Calculated properties

Formula  Method  Remark  Physisorption energy (negative if bound) [eV]
one HCl molecule on suspended graphene with a pore of one removed hexagon (six atoms)  HSE06-D3(BJ) on r²SCAN+rVV10 geometries  r2SCAN+rVV10 missed its lab check on the few such cases measured; the molecule can also react with the sheet  -0.252